{"compound": "Rb₂TeO₃ (rubidium tellurite)", "space_group": "C2/m, #12", "method": "hybrid DFT (HSE06)", "formation energy [eV per atom]": -1.5}
{"compound": "forsterite (magnesium orthosilicate)", "space_group": "Pnma, #62", "method": "hybrid DFT (HSE06)", "formation energy [eV per atom]": -2.9, "lab value": "formation enthalpy = -519.8 kcal/mol (forsterite)"}
{"compound": "Lu₂S₂Te", "space_group": "Immm, #71", "method": "HSE06+D3", "formation energy [eV per atom]": -2.0}
{"compound": "PbZrO4", "space_group": "P21", "method": "DFT (r2SCAN)", "formation energy [eV per atom]": -2.3}
{"compound": "sulvanite-type Cu₃NbTe₄", "method": "DFT (r2SCAN)", "formation energy [eV per atom]": -0.4}
{"compound": "Ag2CuPTe4", "space_group": "I-42m", "method": "HSEsol", "formation energy [eV per atom]": 0.0}
{"compound": "S₈Sn₄Tl", "space_group": "C2/m, #12", "method": "r2SCAN+rVV10", "formation energy [eV per atom]": -0.5}
{"compound": "Co₆FeGa₅", "space_group": "Cmmm, #65", "method": "DFT (r2SCAN)", "formation energy [eV per atom]": -0.2}
{"compound": "O₃₃Ta₁₂W", "space_group": "C2, #5", "method": "r2SCAN+rVV10", "formation energy [eV per atom]": -3.1}
{"compound": "Zr5Si3", "space_group": "I4/mcm", "method": "DFT (r2SCAN)", "formation energy [eV per atom]": -0.8, "lab value": "Zr5Si3 (P63/mcm): formation enthalpy = -613 kJ/mol"}
{"compound": "BiGaGe₂", "space_group": "I4̄2d, #122", "method": "r2SCAN+rVV10", "formation energy [eV per atom]": 0.1}
{"compound": "S₂Sb₄Te", "space_group": "R3̄m, #166", "method": "r2SCAN+D4", "formation energy [eV per atom]": -0.1}
{"compound": "BaPdAs", "space_group": "P-6m2", "method": "DFT (r2SCAN)", "formation energy [eV per atom]": -1.1}
{"compound": "H₄Li₃Rh", "space_group": "Cmcm, #63", "method": "HSE06+D3", "formation energy [eV per atom]": -0.5}
{"compound": "Ba11(CN2)2N6", "space_group": "P42nm", "method": "DFT-PBEsol", "formation energy [eV per atom]": -0.6}
{"compound": "AlAsGa₂Se₃", "space_group": "P1, #1", "method": "DFT (r2SCAN)", "formation energy [eV per atom]": -0.7}
{"compound": "Ag6ZnIn2", "space_group": "Cmcm", "method": "DFT (r2SCAN)", "formation energy [eV per atom]": 0.0}
{"compound": "DyK₃Nb₂O₈", "space_group": "P3̄m1, #164", "method": "DFT (r2SCAN)", "formation energy [eV per atom]": -2.8}
{"compound": "BiTeY", "space_group": "P4/nmm, #129", "method": "r2SCAN+rVV10", "formation energy [eV per atom]": -1.2}
{"compound": "BCu₃O₅", "space_group": "P2₁/c, #14", "method": "r2SCAN+U", "formation energy [eV per atom]": -1.3}
{"compound": "CuF₆Sn", "space_group": "P1̄, #2", "method": "r2SCAN+U", "formation energy [eV per atom]": -2.4}
{"compound": "Ga₂Nb₃", "space_group": "P4/mbm, #127", "method": "DFT (r2SCAN)", "formation energy [eV per atom]": -0.4}
{"compound": "Ni2PdSi4", "space_group": "R-3m", "method": "DFT (r2SCAN)", "formation energy [eV per atom]": -0.4}
{"compound": "Ge₂O₆Zr", "space_group": "Pbcn, #60", "method": "DFT (r2SCAN)", "formation energy [eV per atom]": -2.4}